At the DFT-LDA level, YCu3Te3 (space group R-3) (remark: doubtful: it includes the strain energy of another functional's geometry) shows a formation energy of -0.50 eV/atom.
According to GGA-PBE, TiV2NbO8 (space group Cmm2) (remark: doubtful: it includes the strain energy of another functional's geometry) has a formation energy of -2.74 eV/atom.